{"compound": "polar orthorhombic (Pca21) ZrO2 with Er on 6.25% of the cation sites and compensating vacancies on 1.56% of the O sites", "system": "clamped to the polar phase's (111) plane at -2% biaxial strain, in its own lowest orientation, one quasi-random Zr30Er2O63 cell", "method": "DFT-LDA", "remark": "not checked against measurements", "total energy difference with respect to the Pca2_1 ferroelectric film [meV per formula unit]": -0.6}
{"compound": "Si2 Ti1", "space_group": "Cmcm, orthorhombic", "system": "Mg impurity, chemical potentials bounded by the elemental phases or spontaneous vacancy formation, competing compounds not considered", "method": "optB86b-vdW on r2SCAN geometries", "remark": "not checked against measurements", "equilibrium activation energy for diffusion by the interstitial mechanism, relative to its most stable site (Ti-rich limit) [eV]": 6.09, "equilibrium activation energy for diffusion by the interstitial mechanism, relative to its most stable site (Si-rich limit) [eV]": 5.24}
{"compound": "Al-doped tetragonal (P42/nmc) ZrO2 with Al on 12.5% of cation sites and compensating vacancies on 3.12% of O sites", "system": "in-plane cell vectors of the polar phase's (111) plane scaled by 0% biaxial strain, own orientation of lowest energy, one special quasi-random Zr28Al4O62 cell", "method": "r2SCAN+rVV10", "remark": "the tetragonal cell is distorted, and is tetragonal only on average", "mean Born effective charge on Al atoms [e]": 3.18, "mean Born effective charge on Zr atoms [e]": 5.28, "mean Born effective charge on O atoms [e]": -2.59}
{"compound": "C1 Nb1", "space_group": "Fm-3m, cubic", "system": "chlorine trapped by the carbon vacancy, Cl coordinated by 6 Nb and 12 C, vacancy formation energy included, Cl from HCl releasing H2, removed C referenced to elemental C", "method": "RPBE on rescaled r2SCAN geometries", "remark": "not checked against measurements; the defect's cell may have distorted, which slightly raises its energy", "solution energy without ZPE correction [eV]": 3.42, "impurity solution energy after r2SCAN zero-point correction [eV]": 3.43}
{"compound": "wurtzite GaN", "system": "complex formed by a S substitutional on N and a Ga vacancy (SN–VGa), spin state with total moment 2 μB for defect charge 0 and 1 μB for defect charge -1", "method": "DD-r2SCAN", "configuration-coordinate difference ΔQ between the q = 0 and q = -1 equilibrium geometries [amu^½ Å]": 1.64, "peak atomic displacement for the 0/-1 charge-state pair [angstrom]": 0.10}
{"compound": "baddeleyite-type HfO2", "system": "complex formed by a Ca substitutional on Hf and a N substitutional on O (CaHf–NO), charge +1, spin 1, on the O site with 3 Hf at a mean 2.08 Å, about C1 symmetry, nucleus: Hf with 7 O at 2.03 to 2.36 Å, 3.13 Å from the atom with the most spin", "method": "DD-PBE0 on HSE06 geometries", "remark": "the isotropic part lacks core polarization", "¹⁷⁷Hf Fermi contact hyperfine interaction [MHz]": 12.7, "¹⁷⁷Hf anisotropic hyperfine parameter b (A∥ = a + 2b) [MHz]": 1.70}
{"compound": "amorphous In-Ga-Zn oxide (In:Ga:Zn = 3:1:1)", "system": "H atom (of a hydroxyl; nearest O at 0.992 and 1.64 Å; its O has Zn at 2.00 Å (which has 4 O), In at 2.24 Å (5 O), In at 2.52 Å (5 O)) at an O vacancy holding two H (charge +2; as one H on metal and a hydroxyl; the missing O was bonded to 3 In and 1 Zn; nearest metals In at 2.1 Å, In at 2.2 Å, Zn at 2.7 Å, In at 2.7 Å and Zn at 2.9 Å)", "method": "HSE06 on r2SCAN geometries", "remark": "such values missed their lab check, which had only other elements; a learned potential made the glass", "nuclear quadrupole coupling constant C_Q of ²H [MHz]": 0.210, "η_Q": 0.01}
{"compound": "reaction CH3C* → CH3* + C* on Al/Cu-terminated η2-CuAl(001) (axes b < c < a)", "method": "harmonic transition-state theory on r2SCAN+rVV10//rev-vdW-DF2", "remark": "the same calculation in rev-vdW-DF2 missed its lab check on barriers", "decadic logarithm of the forward rate coefficient in s⁻¹ at 200 °C": -7.9, "decadic logarithm of the forward rate coefficient in s⁻¹ at 300 °C": -4.3, "decadic logarithm of the forward rate coefficient in s⁻¹ at 400 °C": -1.7, "log10 of the reverse rate coefficient in s⁻¹ per surface site at 300 °C, for unit coverages of the reacting species": -1.5}
{"compound": "TiCpCl3 adsorbed on Si/Ti-terminated Ti5Si3(0001)", "method": "rev-vdW-DF2", "remark": "the program warned about an electronic state", "change in zero-point vibrational energy (ZPVE) upon adsorption [eV]": 0.03, "Bader net charge Q_ads [e]": -0.72, "ΔΦ upon adsorption (1 adsorbate per 1.44 nm²) [eV]": -0.58, "largest harmonic frequency of the adsorbed species [1/cm]": 3163}
{"compound": "amorphous In-Zn-O with In:Zn = 5:1", "system": "O atom (bonded to 4 In at 2.10 to 2.29 Å), no defects, quench #6", "method": "HSE06 on r2SCAN geometries", "remark": "such values missed their lab check; a learned potential made the glass", "¹⁷O quadrupole coupling C_Q (eQV_zz/h) [MHz]": 1.99}
{"compound": "monoclinic Hf0.5Zr0.5O2, space group P21/c, with Zn on 3.12% and W on 3.12% of cation sites", "system": "no applied stress, one SQS realization with cell contents Hf15Zr15ZnWO64", "method": "hybrid DFT (HSE06)", "direction-averaged clamped-strain static permittivity": 19.0, "smallest eigenvalue of the static ε_r tensor at zero strain change": 15.9, "intermediate principal value of the clamped static dielectric tensor": 19.6, "highest principal static k value at fixed strain": 21.3}
{"compound": "AlI3 on NiAl(110) with mixed Al/Ni termination and an iPr-dad precoverage of 1.2 per nm²", "system": "1.64 nm² cell, iPr-dad: 1,4-diisopropyl-1,4-diazabutadiene", "method": "optB88-vdW//rev-vdW-DF2", "remark": "the same calculation in rev-vdW-DF2 missed its lab check on clean surfaces; an adsorbed state may be short-lived", "chemisorption or physisorption energy (negative if bound) [eV]": -2.48}
{"compound": "(0001) face of wurtzite-structure ZnO after hydroxylation, carrying 5.6 OH bridges per nm²", "system": "surface Zn atom (bonded to 3 O, and to N of the adsorbate; 1.2 Å below the adsorbate-free surface's top heavy atom; one of 2 alike) beside the adsorbed product of the step OH* + NH3 → NH2* + H2O, adsorbate coverage of 0.92 per nm²", "method": "r2SCAN on r2SCAN+rVV10 geometries", "remark": "the slab has an unscreened polarization field; the product may have lower forms", "ground-state Bader charge of Zn [e]": 1.23, "final-state Bader charge of Zn, including the core-hole charge [e]": 1.81}
{"compound": "amorphous Ga-Zn-O with Ga:Zn = 5:1", "system": "Ga atom (with a share of the trapped electrons; neighbours O at 1.85, 1.89 and 1.94 Å; nearest metal Ga at 2.42 Å; 1.59 Å from the defect) at an O vacancy holding one H (charge -1; as H on metal; the missing O was bonded to 2 Ga and 1 Zn; nearest metals Ga at 1.6 Å, Ga at 1.6 Å, Zn at 2.3 Å, Ga at 2.9 Å and Ga at 3.1 Å)", "method": "DFT (r2SCAN)", "remark": "not checked against measurements; a learned potential made the glass; metals trap two of the electrons; without the cell's charged background, about 0.2 eV higher per unit of positive charge; with the core hole its sign may differ", "Ga 1s binding energy shift in the initial-state approximation, relative to the Ga mean in the pristine film [eV]": 0.03, "Ga 1s binding energy shift in the initial-state approximation, relative to the same atom without the defect [eV]": -0.02}
{"compound": "C1 Si1", "space_group": "P63mc, hexagonal", "system": "wurtzite-type, stretched along [2-1-10] with transverse and shear stresses relaxed to zero", "method": "DFT (r2SCAN)", "remark": "this method missed its lab check", "ideal tensile strength (first maximum of the true stress) [GPa]": 62.3, "σ_ideal/E": 0.122}
{"compound": "gas-phase reaction HfCp2Cl2 + cyclo[NHSiH2NHSiH2] → Hf(NHSiH2NHSiH2(cyclo[CHCHCHCHCH]))CpCl2", "system": "second reactant: a molecular model of a silazane ring of two Si; surface modeled: silicon nitride", "method": "ωB97X-D3(BJ)", "remark": "the new group bends back onto the metal, which a surface may not allow; a structure keeps a stray imaginary mode", "ΔZPVE from reactants to products [kJ mol⁻¹]": 4.3}
{"compound": "CH2-for-Te substitution in a suspended 2H-MoTe2 monolayer", "method": "r2SCAN+rVV10", "remark": "not checked against measurements", "formation energy when neutral (from graphite, H2 gas and solid Te) [eV]": 1.53}
{"compound": "monoclinic ZrO2", "space_group": "P21/c", "system": "Cr on Zr's site, charge 0, spin 1, about C1 symmetry, nucleus: Zr with 7 O at 2.06 to 2.28 Å, 3.27 Å from the atom with the most spin", "method": "hybrid DFT (HSE06)", "remark": "not checked against measurements", "⁹¹Zr quadrupole coupling constant C_Q [MHz]": -25.9, "quadrupolar asymmetry parameter η_Q": 0.08}
{"compound": "(0001)-oriented wurtzite Al0.67Sc0.33N between shorted (110)-oriented molybdenum electrodes", "system": "8 cation planes thick, ordered alloy with zigzag chains of the rarer cation, bcc Mo strained to fit the film, single domain, with Mg in place of all the outermost cations at its top interface, at the top electrode", "method": "LDA on r2SCAN+rVV10 geometries", "remark": "the same calculation in r2SCAN+rVV10 missed its lab check; an interface reacted; includes any change in the interface's bonding", "electron barrier change ΔΦ_n upon polarization switching (away from the electrode minus toward it) [eV]": 0.60}
{"compound": "amorphous Ga-Zn oxide (Ga:Zn = 1:5)", "system": "O atom (bonded to 2 Ga and 1 Zn; 2.87 Å from the defect) at an O vacancy (charge +2; the missing O was bonded to 1 Ga and 2 Zn; nearest metals Zn at 2.2 Å, Zn at 2.3 Å, Ga at 2.7 Å, Ga at 3.1 Å and Zn at 3.3 Å)", "method": "HSE06 on r2SCAN geometries", "remark": "such values missed their lab check; a learned potential made the glass; includes a lasting rearrangement of the glass", "¹⁷O quadrupole coupling C_Q (eQV_zz/h) [MHz]": 5.02}
{"compound": "SiH3SiHSiH3 on Ni/Si-terminated NiSi(111) + 1.3 iPr-amd/nm² precoverage", "system": "1.54 nm² cell, iPr-amd: N,N'-diisopropylacetamidinate", "method": "RPBE//rev-vdW-DF2", "remark": "the same calculation in rev-vdW-DF2 missed its lab check on clean surfaces; an adsorbed state may be short-lived; the clean surface's cell may differ in width", "shift in adsorption energy vs. the clean surface (positive if weaker) [eV]": 1.14}
{"compound": "single Al adatom at an Ti-substituted A-type step of Al(111), with every second edge atom replaced by Ti", "method": "r2SCAN+rVV10", "remark": "this method missed its lab check on barriers; probably depends on the cell's size; the slab's magnetism may be an artefact; the added element's arrangement is assumed", "energy barrier for adatom hops across the upper terrace [eV]": 0.133, "barrier for adatom descent by rolling over the step edge, from the upper-edge site [eV]": 0.435, "step-descent barrier by exchange, from the upper step edge [eV]": 0.056, "ΔE_ES for the exchange mechanism, E_TS(descent) − E_TS(terrace) [eV]": -0.158}
{"compound": "F-43m InAs host with tin incorporated at 3.12% of the arsenic lattice positions (5.6×10²⁰ cm⁻³)", "system": "neutral dopants in a periodic supercell, lattice constants fixed at the undoped r2SCAN+rVV10 values, without SOC", "method": "TASK on r2SCAN geometries", "remark": "not checked against measurements", "valence-band shift ΔE_v relative to the undoped crystal, aligned at the host cores [eV]": 0.218, "fraction of spectral weight preserved at the valence band edge [%]": 79, "proportion of the VBM wavefunction residing on Sn [%]": 13, "doping-induced conduction band edge shift (aligned at the host cores) [eV]": 0.094, "unfolded spectral weight of the conduction band minimum [%]": 97, "atom-projected weight of Sn at the conduction band edge E_C [%]": 1.1}
{"compound": "alpha-Al2O3", "system": "complex formed by a F substitutional on O and a Zn substitutional on Al (FO–ZnAl), charge +1, spin 1/2, about C1 symmetry, nucleus: O with 4 Al at 1.87 to 2.03 Å, 2.51 Å from the atom with the most spin", "method": "r2SCAN on HSE06 geometries", "remark": "in a test radical the isotropic part was over 25% off the all-electron value", "isotropic hyperfine interaction with the oxygen-17 nucleus [MHz]": -18.9, "anisotropic part b of the ¹⁷O hyperfine interaction (A∥ = a_iso + 2b) [MHz]": -21.2}